First-principles data

With r2SCAN, we obtain for a Ga atom (bonded to 4 O; to 5 O without the defect; 3.48 Å from the defect) at an O vacancy (charge +2; the missing O was bonded to 1 In, 1 Ga and 1 Zn; nearest metals Ga at 2.1 Å, Zn at 2.1 Å, In at 2.5 Å, Ga at 3.0 Å and Zn at 3.4 Å) in amorphous InGaZnO4 (remark: such values missed their lab check; a learned potential made the glass) a ⁷¹Ga quadrupole coupling constant (C_Q) of 28.1 MHz and an EFG asymmetry parameter η of 0.61.